rev-vdW-DF2//r²SCAN+rVV10 gives acetic acid adsorbed on bare monoclinic ZrO2(001) (coverage 0.93 per nm², intact) (remark: the surface is metastable, as it has a lower form; a bond of the surface opens) a ΔE_ads (negative means binding) of -2.36 eV.

RPBE//rev-vdW-DF2 predicts that the decomposition of CH₃CH₂I* to C₂H₅* + I* over Mo(110) in the presence of coadsorbed cyclopentadienyl (Cp) at 2.3 nm⁻² (1.75 nm² cell) has an E_a from the adsorbed reactant of 0.45 eV and a reverse reaction barrier with respect to separately adsorbed products of 1.87 eV.

r2SCAN meta-GGA gives bulk ZnTe (F-43m) in which 1.56% of the tellurium sites are occupied by arsenic (impurity density 2.8×10²⁰ cm⁻³) (periodic array of neutral dopants, at the undoped r2SCAN+rVV10 lattice, no spin-orbit coupling) (remark: the same calculation in HSE06 missed its lab check) a calculated bandgap shift upon doping, measured between the host-like band edges of -0.040 eV.

RPBE on r²SCAN+rVV10 geometries predicts that a short-circuited TiN(111)/Hf₀.₅Zr₀.₅O₂(001)/TiN(111) capacitor with a polar Pca2_1 film and N-terminated electrodes (8 cation planes thick, ordered alloy, rock-salt TiN strained to fit the film, abrupt single-domain model, polarization counted from cubic fluorite, with 1/2 O added for each outermost cation at its top interface, polarized away from the top interface) (remark: the same calculation in HSE06 missed its lab check; an electrode reconstructed) has an n-type SBH (polarization away from the interface) of 2.87 eV, an electron injection barrier at the electrode to which the polarization points of 4.07 eV, a Schottky barrier for holes Φ_Bp (P away from the contact) of 1.32 eV and a hole barrier Φ_h at the interface with positive bound polarization charge of 0.13 eV.

r2SCAN meta-GGA gives an unsupported (001) film with a thickness of 1.91 nm, made of orthorhombic RhSi [Pnma] (24 atomic layers, both faces Si-terminated and cut 0.93 Å above the next Rh layer) a geometry-optimised interlayer separation (layers 1 and 2 from the top) of 0.797 Å, a geometry-optimised interlayer separation (layers 2 and 3 from the top) of 0.521 Å and a geometry-optimised interlayer separation (layers 3 and 4 from the top) of 0.967 Å.

r²SCAN ΔSCF on HSE06 geometries gives an O atom (bonded to 2 Si at 1.62 to 1.64 Å with an angle of 146°; 1.8 Å from the defect's centre; 2.6 Å into the amorphous SiO2 from the interface) at interstitial H (charge +1; 1.7 Å into the amorphous SiO2 from the interface) in a stack of interface model of monoclinic HfO₂(001) on a-SiO₂ (remark: atoms' shifts narrowly missed their lab check; one small model of the interface; includes this model's interface dipole) an O 1s core-level shift relative to the mean binding energy inside the defect-free monoclinic HfO₂ of 2.52 eV.

PBEsol on rescaled r²SCAN geometries gives a free-standing 0.21 nm thick (110) film of AuAl2 [Fm-3m] (1 atomic layer) a density of states at the Fermi level of 0.888 states/(eV atom).

r²SCAN+rVV10 predicts that wurtzite-type AlN with magnesium substituted on 16.7% and silicon on 16.7% of the cation sites ((0001) film at +1% biaxial strain, one quasi-random Al32Mg8Si8N48 cell, uniform polarization reversal through the layered hexagonal structure) (remark: this method missed its lab check; real films switch at far lower fields) has an intrinsic coercive field from the maximum slope of the switching path, forward of 35.2 MV/cm and a backward-switching intrinsic E_c, from the steepest gradient of the energy–polarization path of 35.4 MV/cm.

PBEsol ΔSCF on r²SCAN geometries predicts that the complex formed by a Be-on-Ga substitution and a vacancy on the O sublattice in monoclinic Ga₂O₃ (charge +1, on the O site with 3 Ga at 1.84 to 1.94 Å and the Ga site with 4 O at 1.84 to 1.87 Å, atom: Be with 3 O at 1.56 to 1.58 Å, part of the defect) (remark: such values missed their lab check, which had only other elements) has a Be 1s binding energy minus that of beryllium substituting for gallium in charge state -1 of 0.80 eV.

rev-vdW-DF2 gives the reaction SiH₃N(CH₃)₂* → N(CH₃)₂* + SiH₃* on Si-terminated tetragonal MoSi₂(112) precovered with 8.1 Cl per nm² (1.24 nm² cell) (remark: this method missed its lab check on clean surfaces' barriers; the layer has a lower arrangement that the search missed; the surface itself rearranges; the layer rearranges into a higher form than its reference, and a lower one may exist; may include a further rebuilding of the surface; it binds differently on the clean surface) a transition-state energy relative to that on the clean surface, both referenced to the gas phase of 3.46 eV.

HSE06 hybrid DFT predicts that the complex formed by a N-on-C substitution and a vacancy on the Si sublattice in 3C-SiC [F-43m] (3C polytype, charge -1, spin 1, about C3v symmetry, nucleus: Si with 4 C at 1.82 to 1.91 Å, 1.82 Å from the atom with the most spin, mean of 3 alike) (remark: the isotropic part lacks core polarization) has a ²⁹Si isotropic hyperfine coupling constant of 13.0 MHz and a ²⁹Si dipolar hyperfine coupling T (A∥ = a_iso + 2T) of 0.13 MHz.

rev-vdW-DF2 predicts that the reaction Co(EtCp)2(g) + 5 CH3CH2OH(g) → Co(s) + 5 CH3CHO(g) + 7 C2H4(g) (remark: this method missed its lab check, putting depositions too far uphill) has a ΔE_elec of reaction of 6.35 eV, a free energy change of the reaction at 200 °C, 1 bar of each gas of 0.66 eV, a free energy change of the reaction at 300 °C, 1 bar of each gas of -0.36 eV and a free energy change of the reaction at 400 °C, 1 bar of each gas of -1.36 eV.

HSE06 on r²SCAN geometries gives an O atom (bonded to 2 In and 2 Zn; 3.61 Å from the defect) at an O vacancy with one H 3.3 Å away (charge -1; as H on metal; the missing O was bonded to 3 In and 1 Zn; the metals nearest to the vacant site are In at 1.8 Å, In at 1.9 Å, In at 2.0 Å, In at 3.4 Å and In at 3.5 Å) in amorphous In-Zn-O with In:Zn = 2:1 (remark: such values missed their lab check; a learned potential made the glass; metals trap two of the electrons, and in HSE06 such forms are almost never as stable as charge +1) a ¹⁷O NMR quadrupolar coupling parameter C_Q of -4.89 MHz.

r²SCAN+rVV10 predicts that SiMe3(NMe2) adsorbed on β-Si3N4(0001) with 6.0 Cl and 6.0 NH per nm² (coverage 0.67 per nm², intact) has an E_def(surface) of 0.00 eV, an energy cost of distorting the adsorbate from its free geometry to its adsorbed geometry of 0.01 eV, an adsorbate-slab interaction energy, excluding deformation energies of -0.42 eV and a nonlocal dispersion contribution to the adsorption energy of -0.31 eV.

HSE06 (relaxed in HSE06) predicts that the Cl_O defect in a-In-Ga-O (In/Ga = 3/1) (at an O site originally bonded to Ga at 1.89 Å, Ga at 1.98 Å, In at 2.15 Å, In at 2.45 Å) (remark: a learned potential made the glass; not checked against measurements; one site in one model; includes a lasting rearrangement of the glass) has an energy of the oxygen vacancy filling reaction with half a molecule of Cl₂ (defect charge 0 unfilled and +1 filled, Fermi level at the conduction band minimum, negative if favoured) of -2.05 eV and an energy of the oxygen vacancy filling reaction with half a molecule of Cl₂ (defect charge +2 unfilled and +1 filled, Fermi level at the conduction band minimum, negative if favoured) of -0.46 eV.

transition-state theory on HSE06-D3(BJ)//r²SCAN+rVV10 with a CCSD(T) cluster correction predicts that the etch step OH(g) → OH (on the site's own Si and its neighbour Si), with the surface's Si-Si parted (the first reaction of OH• near the Si-Si back bond of (*Si)(*SiH)2Si(OH)) on H-terminated Si(110) with one H per top-layer Si atom (1.25 nm² cell) (remark: this method missed its lab check on barriers; a barrierless path may exist; a lower path may exist; another bond may react more easily; semilocal DFT tends to lower or remove radicals' barriers) has a log10 of the barrier-crossing rate constant in s⁻¹ from the initial state, 25 °C of 10.1, a log10 of the barrier-crossing rate constant in s⁻¹ from the initial state, 250 °C of 11.2 and a log10 of the barrier-crossing rate constant in s⁻¹ from the initial state, 600 °C of 11.8.